DFT results

SnMgCTe (space group R3m)
functional: PET-MAD-S 1.6 (machine-learned potential)
average volume per atom: 24.7 Å³/atom